{"compound": "orthorhombic Fr2NpO3", "space_group": "Cmc21", "method": "r²SCAN+rVV10 shifted to the HSE06 gap", "refractive index at long wavelengths": 1.96, "electronic permittivity": 3.85, "refractive index at 589 nm": 2.06, "birefringence at long wavelengths": 0.175, "birefringence at 589 nm": 0.323, "onset of direct absorption at 1 per μm [eV]": 2.51}